With DFT (r2SCAN), we obtain for CuMnGaSe3 in Cm a distance to the next valence band of its spin of 0.23 eV.

Calculations on HfAlGe in Cmcm with DFT (r2SCAN) yield a states at Fermi level with spin-orbit coupling of 0.42 per eV per atom.

Calculations on Ti5CrFe4 in P4/mmm with DFT (r2SCAN) yield a states at the Fermi level of 0.43 per eV per atom.

Calculations on SrIn5Ga2 in Immm with DFT (r2SCAN) yield an interband ε2 (3 eV) of 12 and an interband ε2 (5 eV) of 2.3.